Calculated properties

tetragonal CaAu₂GaAl(1 0 0) surface in P4/nmm, No. 129, slab thickness = 4.3 Å
functional: DFT-r2SCAN
average nearest-neighbor distance ⟨d_NN⟩: 2.604 Å
distance between the top and bottom atomic planes of the slab: 2.886 Å
shortest nearest-neighbor distance: 2.482 Å

orthorhombic NbNiB₂(0 0 1) surface in Pnma, No. 62, slab thickness = 8.1 Å
functional: DFT-r2SCAN
average nearest-neighbor distance ⟨d_NN⟩: 1.979 Å
distance between the top and bottom atomic planes of the slab: 6.760 Å
shortest nearest-neighbor distance: 1.712 Å

rhombohedral Cr₈Ru₅(10-11) surface in R-3m, No. 166, slab thickness = 7.9 Å
functional: DFT-r2SCAN
average nearest-neighbor distance ⟨d_NN⟩: 2.314 Å
distance between the top and bottom atomic planes of the slab: 6.966 Å
shortest nearest-neighbor distance: 2.111 Å

tetragonal CoSn₄(0 0 1) surface in I4₁/acd, No. 142, slab thickness = 17.3 Å
functional: DFT-r2SCAN
average nearest-neighbor distance ⟨d_NN⟩: 2.648 Å
distance between the top and bottom atomic planes of the slab: 14.76 Å
shortest nearest-neighbor distance: 2.587 Å

orthorhombic V₃Cu(0 1 0) surface in Cmmm, No. 65, slab thickness = 9.7 Å
functional: DFT-r2SCAN
average nearest-neighbor distance ⟨d_NN⟩: 2.451 Å
distance between the top and bottom atomic planes of the slab: 7.846 Å
shortest nearest-neighbor distance: 2.414 Å

tetragonal Co₃PdNi₃(1 0 0) surface in I4mm, No. 107, slab thickness = 5.0 Å
functional: DFT-r2SCAN
average nearest-neighbor distance ⟨d_NN⟩: 2.382 Å
distance between the top and bottom atomic planes of the slab: 4.385 Å
shortest nearest-neighbor distance: 2.293 Å

orthorhombic ErGa(1 0 0) surface in Cmcm, No. 63, slab thickness = 4.3 Å
functional: DFT-PBEsol
average nearest-neighbor distance ⟨d_NN⟩: 2.658 Å
distance between the top and bottom atomic planes of the slab: 2.474 Å
shortest nearest-neighbor distance: 2.447 Å

orthorhombic La₂GeS₅(1 0 0) surface in Pbam, No. 55, slab thickness = 7.7 Å
functional: DFT-r2SCAN
average nearest-neighbor distance ⟨d_NN⟩: 2.575 Å
distance between the top and bottom atomic planes of the slab: 6.453 Å
shortest nearest-neighbor distance: 2.271 Å